Computed values

Calculations on Pt in fcc Cu at the Σ = 11 symmetric tilt boundary, GB plane (113), rotation axis [1-10] (one segregated atom for every 0.85 nm² of boundary) with r2SCAN (remark: only its sign was checked against measurements) yield a Rice-Wang change in the work of separation per solute atom (negative if embrittling) (solute at its most stable site on either fracture surface) of 0.07 eV and a change in the work of separation per area (solute at its most stable site on either fracture surface) of 0.01 J/m².